Crystal; Space group; Method; Average volume per atom [Å³ per atom]
RbNa3O2; P4/nmm; r2SCAN; 15.8